Simulation summary

According to r²SCAN+SOC, Sc substituting for Y in Mg3Y3CuZnAl (space group P-6) (1 in 9) has a DOS near EF (about ±0.4 eV) of 0.679 states/eV per atom.
According to r²SCAN+SOC, Ge substituting for Si in Sc3SiC (space group Pm-3m) (1 in 7) has a DOS near EF (about ±0.4 eV) of 0.425 states/eV per atom.
According to r²SCAN+D3(BJ), a neutral vacant Se site (Va_Se) (site 2 of 5) in Sn2Hf3Se5Te5 (space group P1, No. 1) (30-atom host supercell) has a DOS near EF (about ±0.4 eV) of 0.211 states/eV per atom.
At the rev-vdW-DF2 level, a neutral vacant C site (Va_C) (next to 3 Hf and 3 Ta) in Ta3HfC2As2 (space group P3m1, No. 156) (32-atom host supercell) shows a DOS near EF (about ±0.4 eV) of 0.340 states/eV per atom.
At the HSE06 level, La2H5 (space group I4_1/amd, No. 141) shows a DOS near EF (about ±0.4 eV) of 0.128 states/eV per atom.
According to optB88-vdW, the neutral N interstitial (N_i) in IrRuLa2P2O2 (space group P-4m2, No. 115) (32-atom host supercell) has a DOS near EF (about ±0.4 eV) of 0.142 states/eV per atom.
According to OFR2, NiCo5Cr2S8 (space group I-4m2, No. 119) has a DOS near EF (about ±0.4 eV) of 0.946 states/eV per atom.
At the HSE12 level, a Ga atom occupying an Al lattice site (Ga_Al) (next to 3 Co) in Al3CuCo (space group R3m, No. 160) (site fraction 1/21) shows a DOS near EF (about ±0.4 eV) of 0.267 states/eV per atom, a spin polarization near EF of -15.86 %, a M_tot per cell of 13.33 μB and a largest single-site spin moment (m_max) of 1.923 μB.
According to PBEsol, Al3Cu2 (space group P-3m1, No. 164) has a DOS near EF (about ±0.4 eV) of 0.261 states/eV per atom.
According to mBEEF, a Bi atom occupying a Sc lattice site (Bi_Sc) in CoScBN (space group P4/nmm, No. 129) (site fraction 1/8) has a DOS near EF (about ±0.4 eV) of 0.293 states/eV per atom.
At the HSE06 level, ZrNiGe (space group Pnma) shows a DOS near EF (about ±0.4 eV) of 0.236 states/eV per atom.
According to r2SCAN, NiRh4Si2 (space group R-3m, No. 166) has a DOS near EF (about ±0.4 eV) of 0.731 states/eV per atom.